When a (101)-oriented surface of Hf<sub>5</sub>Ru<sub>4</sub>Co [P4/mmm, No. 123] (6.3 Å film) is calculated with r2SCAN, the DOS near E<sub>F</sub> (about ±0.2 eV) is 0.561 states/eV per atom. We ran HSE06 on the (001) surface of Y4PdNi [C2/c] (10.2 Å film) and found that its DOS near E<sub>F</sub> (about ±0.2 eV) is 0.802 states/eV per atom.